DFT results

(101̄1)-oriented BaY₃(O₂)F₉ surface [#187] / r²SCAN+rVV10 / γ_surf: 0.65 J m-2
La₃BiO₃Se₃ [#166] / hybrid DFT (HSE06) / calculated direct gap E_g^dir: 1.80 eV / calculated E_g (with SOC): 0.95 eV
Pd₄H₃ [#65] / DFT (PBEsol) / magnetic moment per atom: 0.00 μ_B/atom
HfV₃O₉ [#9] / r²SCAN+U / B_0: 37 GPa
TaOF₂ [#123] / r²SCAN+rVV10 / plasma frequency for light polarized along a: 2.33 eV / plasma frequency along the b axis: 2.33 eV / ω_p (E ∥ c): 4.36 eV / maximum plasma frequency over all directions: 4.36 eV
Sr3WO6 [P21/c], (112) surface / DFT (r2SCAN) / γ_surf: 0.94 J m-2
CaMn2N2 [P-3m1] / DFT (r2SCAN) / density: 4.68 g/cm3 / decomposition energy (negative if stable): 63 meV per atom / cohesive energy of the solid: 4.36 eV/atom
HfGe₂O₆ [#136], temperature: 300, grain: 20 / Boltzmann equation in PET-MAD, on a structure that the potential relaxed and DFT didn't / average κ_L at 300 K (MLIP, BTE): 13.05 W/mK / lattice contribution to the thermal conductivity at 300 K, maximum over all directions (Boltzmann transport, machine-learnt potential): 14.97 W/mK / smallest principal value of the MLIP-based BTE lattice thermal conductivity tensor at 300 K: 12.10 W/mK / anisotropy factor κ_lat(max)/κ_lat(min) at T = 300 K from the BTE with MLIP force constants: 1.24 / average isotopically pure lattice thermal conductivity at 300 K (BTE, machine-learning potential): 13.23 W/mK / mean ratio of phonon linewidth to phonon frequency at 300 K from the Boltzmann equation with MLIP force constants: 1.49 %
PbHfCl6 [C2] / the Bethe-Salpeter equation (on r²SCAN's bands) / BSE binding energy of the lowest singlet exciton: 1.256 eV / energy of the lowest singlet exciton relative to the lowest triplet: 254.2 meV / oscillator strength of the first bright exciton along its strongest polarization direction: 6.1 per nm³ / total oscillator strength per unit volume of the lowest-energy bright exciton: 2.02 per nm³ / E(first non-dark singlet) − E(S_1): 0.000 meV / E(first bright exciton) − E(S_1): 0.000 meV
Sc2AlZr2N5 [C2/m] / DFT (r2SCAN) / calculated energy gap: 0.00 eV
G-praseodymium disilicate / DFT (r2SCAN) / shear modulus G: 40 GPa / E: 105 GPa
SmAl₂C₂ [#194] / DFT (r2SCAN) / atomic volume: 13.4 A^3/atom
Sn₂BiSb₄ [#166] / DFT (r2SCAN) / rms electron velocity at the Fermi level: 12.83 10⁵ m/s / plasma frequency for light polarized along a: 8.38 eV / plasma frequency along the b axis: 8.38 eV / ω_p (E ∥ c): 8.60 eV
LuSc3Mo4C8 [P-3m1] / linear response in r²SCAN / electron-phonon interaction constant λ: 1.85
(001)-oriented HgCdTe₂ surface [#115] / r²SCAN+rVV10 / valence band maximum below the vacuum level: 5.47 eV
CaTh₂O₅ [#14] / r²SCAN with independent particles and HSE06's gap, at 589 nm / refractive-index anisotropy Δn at 589 nm (when below the direct energy gap): 0.037 / n at 589 nm (for ħω < direct E_g): 2.04
LaNiAsO₆ [#182] / r²SCAN, at 300 K with vibrations / mean atomic volume at T = 300 K (r²SCAN, lattice vibrations included): 12.06 A^3/atom
scandium aluminate (ScAlO₃) [#60] / DFT (PBEsol) / shear modulus G: 61 GPa / E: 159 GPa; vs experiment: ScAlO3 (perovskite, Pnma): shear modulus = 140 GPa (isotropic aggregate)
lead nickel vanadate (PbNi₂V₂O₈) [#110] / r²SCAN+U / site magnetic moment (max.): 1.68 μ_B / magnetization: 0.00 T / energy change from FM to the most stable non-FM ordering: -14 meV per magnetic atom
La₂Zr₃O₉ [#2] / hybrid DFT (HSE06) / calculated direct gap E_g^dir: 5.44 eV / calculated E_g (with SOC): 5.37 eV
CaBiFeTiO₆ [#146] / r²SCAN+U, with HSE06's ε∞ / wavenumber of the highest vibrational mode at the Brillouin zone center with TO–LO splitting: 741 cm-1
SnSi [#216], carriers: electrons / PBEsol, with HSE06's band energies / electron mobility μ_e along the most favorable axis, from full electron–phonon matrix elements: 820 cm2/V·s / electron mobility weighted by the density-of-states effective mass to the power 3/2: 950 cm2/V·s / electron transport relaxation time τ_e: 97 fs / abs(S) at n_e = 10¹⁸ cm⁻³ (same model): 440 μV K⁻¹ / relative contribution of acoustic phonons to the resistivity for conduction electrons, to the nearest 5 per cent: 75 % / n-type density-of-states effective mass from HSE06 bands: 1.10 m₀
Ca2YNi [Cmcm] / DFT (r2SCAN) / atomic volume: 31.0 A^3/atom
Ti₂Nb₃Co₄CuGe₅ [#5] / DFT (r2SCAN) / density: 7.58 g/cm3 / decomposition energy (negative if stable): 18 meV per atom / cohesive energy of the solid: 5.22 eV/atom
Li2ThP2 [P-3m1] / r²SCAN+rVV10 / shear modulus G: 43 GPa / E: 105 GPa
(100)-oriented ScGaAl₂O₆ surface [#33] / DFT (r2SCAN) / γ_surf: 1.74 J m-2
Pb₆ZrO₈ [#14] / DFT (r2SCAN) / magnetic moment per atom: 0.00 μ_B/atom
sodium lutetium fluoride (NaLuF₄) [#143], temperature: 300 / DFT (r2SCAN) / r2SCAN-BTE phonon thermal conductivity at 300 K, maximised over all directions: 2.62 W/mK / r2SCAN-BTE orientationally averaged lattice thermal conductivity at 300 K in the isotopically pure limit: 2.34 W/mK / 4-phonon to total scattering rate ratio for heat-carrying modes (phonon BTE, r2SCAN, 300 K): 6.0 % / r2SCAN BTE mean free path Λ_50 at 50% thermal conductivity accumulation at 300 K: 17.8 nm / lattice thermal conductivity along the a axis at 300 K from the Boltzmann transport equation with r2SCAN: 2.20 W/mK / b-axis lattice thermal conductivity at 300 K from the Boltzmann transport equation with r2SCAN: 2.20 W/mK
LiLuZn2Te4 [R3m] / r²SCAN+rVV10 / magnetic moment per atom: 0.00 μ_B/atom
ScHfTiN3 [Imm2], (010) surface / DFT (r2SCAN) / work function Φ: 2.17 eV
LaNb₃O₆ [#193] / hybrid DFT (HSE06) (remark: without LO-TO splitting) / highest phonon wavenumber at q = 0 (without LO–TO splitting): 724 cm-1
HgTe₂ [#154] / r²SCAN+rVV10 / density: 7.78 g/cm3 / decomposition energy (negative if stable): 34 meV per atom / cohesive energy of the solid: 1.97 eV/atom